Calculated properties

1. boron nitride, recoiling B atom, h-BN structure, bonded to 3 N, 192-atom cell, 0 K, r2SCAN+rVV10 lattice parameters, PKA direction [-0.54 -0.46 1 0.4] in four-index notation, 43° off-bond, 0.8 Å impact parameter on the B atom 5.0 Å ahead: r²SCAN molecular dynamics farthest excursion of the struck atom (after a recoil of 11.9 eV) 1.26 Å, farthest excursion of the struck atom (after a recoil of 14.3 eV) 1.49 Å, farthest excursion of the struck atom (after a recoil of 17.2 eV) 1.84 Å, farthest excursion of the struck atom (after a recoil of 20.6 eV) 2.39 Å, farthest excursion of the struck atom (after a recoil of 24.8 eV) 3.17 Å, farthest excursion of the struck atom (after a recoil of 29.7 eV) 3.87 Å